A Pt atom occupying a Ga lattice site (Pt_Ga) in ordered Ga0.125Al0.875N (space group Cm, No. 8) (alloy with ordered site occupancies) was studied in DFT-r2SCAN, where its nearest-neighbour Pt–N distance, charge state -3 equals 2.11 Å and its distance of the Pt atom from the lattice site, charge -3 equals 0.59 Å.